Simulation summary

* LaAuSO2 (space group P2_1), biaxial ε∥ = -1.2%, (001) plane: DFT (PBEsol) computed VBM–CBM gap 1.11 eV
* LuNbO4 (space group P4/nbm): DFT (r2SCAN) lowest optical phonon frequency at Γ (imaginary shown as negative) 88.53 cm⁻¹, mean electronic dielectric constant ε∞ 4.725, mean long-wavelength refractive index 2.174, birefringence n∥ − n⊥ relative to the optic axis 0.062
* Mn2NiAl3 (space group P4/mmm): DFT (PBEsol) volume 12.3 A^3/atom
* B3P2N (space group P3m1): HISS volume 9.5 A^3/atom
* SrCaAuSb (space group F-43m): DFT (LDA) computed min. direct gap 0.478 eV
* B2 CoFe (space group Pm-3m): r2SCAN+SOC electronic DOS in a window of about ±0.2 eV centered on the Fermi energy 0.364 states/eV per atom, largest on-site spin moment 3.041 μ_B, magnitude of the largest atomic orbital magnetic moment 0.061 μ_B [observed: ordered moment = 3 μB (CuZn type, for Fe, ordered state)]
* LuAlTa2O8 (space group Imm2), using the ScAlTa2O8 cell parameters: TASK computed min. direct gap 4.067 eV
* Ag2PtCuAl2 (space group C2): DFT (PBEsol) bulk elastic modulus 137 GPa
* YAlO3 perovskite, biaxial ε∥ = -0.8%, (001) plane: HSE06+BSE BSE refractive index at 589 nm 2.034 [observed: unstrained YAlO3 (Pnma): refractive index = 1.97 (mean index)]
* BeCdGe2As4 (space group I-4), uniaxial [001] strain of +2%: hybrid DFT (HSE06) (remark: without LO-TO splitting) highest-frequency Γ mode without LO–TO splitting 478 cm⁻¹
* ordered Mg0.5Hg0.5O (space group R-3m), uniaxial [1-100] strain of +1%: hybrid DFT (HSE06) computed min. direct gap 3.685 eV, E_strain 0.432 meV per atom, uniaxial stress (+ tensile, − compressive) 1.274 GPa
* K2La2SSe3 (space group P3m1): DFT (r2SCAN) lowest optical phonon frequency at Γ (imaginary shown as negative) 32.03 cm⁻¹, mean electronic dielectric constant ε∞ 4.687, mean long-wavelength refractive index 2.165, birefringence n∥ − n⊥ relative to the optic axis -0.278
* ZrIrZnIn (space group F-43m), uniaxial [110] strain of +1%: optB88-vdW electronic DOS in a window of about ±0.2 eV centered on the Fermi energy 0.271 states/eV per atom, ⟨vF⟩ 2.726 10⁵ m/s, E_strain 0.076 meV per atom, uniaxial stress (+ tensile, − compressive) 0.203 GPa
* Ag4Br2I5Cl (space group Cm): r2SCAN+D3(BJ) computed VBM–CBM gap 0.00 eV
* Mg2CuAgAl2 (space group C2/m): DFT (PBEsol) volume 16.7 A^3/atom
* AuAlSe2 (space group R-3m): DFT (PBEsol) me* 0.15 m₀
* HgBe5S3Se3 (space group P3m1): DFT (LDA) volume 16.8 A^3/atom
* PbMnF6 (space group R-3): SevenNet-0 (machine-learned potential) volume 17.0 A^3/atom
* SrPtCuZn (space group R3m): DFT (r2SCAN) density 7.968 g/cm3, average nearest-neighbor distance ⟨dNN⟩ 2.640 Å, a 4.341 Å, c-axis lattice parameter 15.77 Å, avg. NN distance at the Pt site (6 neighbors) 2.575 Å
* MnPd5 (space group P-62m): DFT (r2SCAN) (remark: not the ground state) lowest optical phonon frequency at Γ (imaginary shown as negative) 98.84 cm⁻¹
* MnPd2PtO6 (space group Cmmm): PBEsol+SOC magnetic moment per atom 0.43 μB per atom
* K2InBr5 (space group C2): DFT (r2SCAN) E_f -1.61 eV atom⁻¹
* Hf2GeN (space group P6_3/mmc), biaxial ε∥ = -2.4%, (0001) plane: hybrid DFT (HSE06) lowest optical phonon frequency at Γ (imaginary shown as negative) 62.33 cm⁻¹
* ordered Hg0.5Zn0.5Se (space group Pmc2_1): DD-r2SCANH computed min. direct gap 1.062 eV